| Compound | Space group | Functional | Maximum atom-resolved spin moment [μ_B] |
|---|---|---|---|
| RuLaSr$_{2}$O$_{6}$ | R$\bar{3}$, #148 | LDA (VWN) | 1.751 |